Simulation summary

With r2SCAN+rVV10, we obtain for Bi2MgSe4 in R-3m a layer electron affinity of 4.48 eV, a layer thickness between outermost nuclei of 10.13 Å, a layer strain when freed of -0.2 %, a layer spacing in the crystal of 13.00 Å and a shortest contact between layers of 3.72 Å.